Calculated properties

perovskite AlTi3C
functional: r2SCAN meta-GGA
mean atomic volume: 14.5 A^3/atom

CdSnAsP (space group I212121)
functional: r²SCAN+rVV10
mean atomic volume: 26.5 A^3/atom

HfTa3C2 (space group P-3m1), spin-orbit: if heavy
functional: the Boltzmann equation for a metal (on r²SCAN's electron-phonon coupling, with PBEsol's spin-orbit correction)
phonon-limited electrical resistivity at 300 K (r2SCAN, including any spin-orbit correction): 49.66 micro-ohm cm
ρ_ph(300 K) along the best-conducting direction (r2SCAN, SOC-corrected where applicable): 41.63 micro-ohm cm
resistivity along the most resistive direction divided by that along the least resistive (r²SCAN, any spin-orbit correction included): 1.94
r2SCAN electron mean free path at 300 K, including any spin-orbit correction: 4.1 nm
τ_Drude(300 K): 8.06 fs
line resistivity at 8 nm linewidth and 300 K (square cross-section, r2SCAN with any spin-orbit coupling correction): 57.2 micro-ohm cm

SnS2 (space group Ibam)
functional: HSE06+D3
total magnetic moment per atom: 0.00 μB/atom

Mg2BaF6 (space group P4/mmm), (1 0 1) surface
functional: r2SCAN meta-GGA
surface energy: 0.51 J/m^2

HfGe (space group Pnma), (1 1 0) surface
functional: r2SCAN meta-GGA
E_vac − E_F: 3.74 eV

GaNb3C2 (space group P6_3/mmc)
functional: r2SCAN meta-GGA
density: 7.72 g/cm^3
energy relative to competing phases: -12 meV per atom
cohesion energy: 6.86 eV/atom
N(E_F): 0.26 per eV per atom

Ce2Co3Ga5 (space group Ibam), (011) surface
functional: r2SCAN meta-GGA
surface energy: 1.27 J/m^2